Computed values

Formula; Symmetry; Method; Result
KGaV2O7; P2_1, no. 4; Boltzmann equation in r2SCAN+U; "proportion of κ_lat due to intermode phonon tunnelling at 300 K (Boltzmann transport, r²SCAN+U) 33.10 %; κ_lat anisotropy ratio (max/min) at 300 K from BTE calculations using r2SCAN with a Hubbard U correction 3.09; lattice thermal conductivity along the least conductive direction at 300 K (BTE, r2SCAN+U) 0.45 W/(m·K); mean phonon Γ/ω at 300 K (r2SCAN+U BTE) 4.86 %; isotropically averaged lattice contribution to the thermal conductivity at 300 K (DFT+U, r2SCAN functional) 1.06 W/(m·K)"
MgMnO3 ilmenite; -; Boltzmann equation in r2SCAN+U; "proportion of κ_lat due to intermode phonon tunnelling at 300 K (Boltzmann transport, r²SCAN+U) 1.37 %; mean phonon Γ/ω at 300 K (r2SCAN+U BTE) 0.78 %"
La3Mo2O10; P1, no. 1; Boltzmann equation in r2SCAN+U; "proportion of κ_lat due to intermode phonon tunnelling at 300 K (Boltzmann transport, r²SCAN+U) 16.85 %; mean relative phonon linewidth at 300 K (r2SCAN+U) 3.0 %"
ZrWO4; I4_1/amd, no. 141; Boltzmann equation in r2SCAN+U; "proportion of κ_lat due to intermode phonon tunnelling at 300 K (Boltzmann transport, r²SCAN+U) 7.70 %; mean relative phonon linewidth at 300 K (r2SCAN+U) 2.4 %"
LiCo4GaO8; P6_3mc, no. 186; Boltzmann equation in r2SCAN+U; "proportion of κ_lat due to intermode phonon tunnelling at 300 K (Boltzmann transport, r²SCAN+U) 0.74 %; κ_lat anisotropy ratio (max/min) at 300 K from BTE calculations using r2SCAN with a Hubbard U correction 1.18; lattice thermal conductivity along the least conductive direction at 300 K (BTE, r2SCAN+U) 40.86 W/(m·K); mean phonon Γ/ω at 300 K (r2SCAN+U BTE) 0.43 %; isotropically averaged lattice contribution to the thermal conductivity at 300 K (DFT+U, r2SCAN functional) 45.8 W/(m·K)"
CrHfSbO6; P2_1/c, no. 14; Boltzmann equation in r2SCAN+U; "proportion of κ_lat due to intermode phonon tunnelling at 300 K (Boltzmann transport, r²SCAN+U) 3.85 %; mean phonon Γ/ω at 300 K (r2SCAN+U BTE) 0.91 %"
SrCu2O3; Cmmm; Boltzmann equation in r2SCAN+U; "proportion of κ_lat due to intermode phonon tunnelling at 300 K (Boltzmann transport, r²SCAN+U) 3.53 %; mean phonon Γ/ω at 300 K (r2SCAN+U BTE) 2.26 %"
Sr7Mn4O15; I4/mmm; Boltzmann equation in r2SCAN+U; "proportion of κ_lat due to intermode phonon tunnelling at 300 K (Boltzmann transport, r²SCAN+U) 8.69 %; mean relative phonon linewidth at 300 K (r2SCAN+U) 2.4 %"
FeAlTiO5; Cmc2_1, no. 36; Boltzmann equation in r2SCAN+U; "proportion of κ_lat due to intermode phonon tunnelling at 300 K (Boltzmann transport, r²SCAN+U) 6.44 %; mean phonon Γ/ω at 300 K (r2SCAN+U BTE) 2.60 %"
V2Te2O7F2; P-1; Boltzmann equation in r2SCAN+U+rVV10; "proportion of κ_lat due to intermode phonon tunnelling at 300 K (Boltzmann transport, r²SCAN+U) 16.79 %; mean phonon linewidth normalized by frequency (Γ/ω) at T = 300 K in r2SCAN+U with dispersion corrections 4.3 %"
RaCu2O4; P4/mnc, no. 128; Boltzmann equation in r2SCAN+U; "proportion of κ_lat due to intermode phonon tunnelling at 300 K (Boltzmann transport, r²SCAN+U) 2.97 %; ratio of the largest to the smallest principal lattice thermal conductivity at 300 K in r2SCAN with a Hubbard U correction 10.8; smallest eigenvalue of the κ_lat tensor (r2SCAN+U, T = 300 K) 3.17 W/(m·K); mean relative phonon linewidth at 300 K (r2SCAN+U) 2.1 %; Tr(κph)/3 at 300 K from the phonon Boltzmann equation at the r2SCAN+U level 13.53 W/(m·K)"